[DD-PBE0 on HSE06 geometries] wurtzite GaN (No. 186), beryllium–boron complex (Be_i–B_Ga), charge +1, spin 1/2, about Cs symmetry, nucleus: Ga with 4 N at 1.93 to 2.04 Å, 3.25 Å from the atom with the most spin, mean of 2 alike (remark: this charge is never the stable one): e²qQ/h for ⁶⁹Ga = 18.3 MHz, local spin population from Voronoi analysis = 0.007 electrons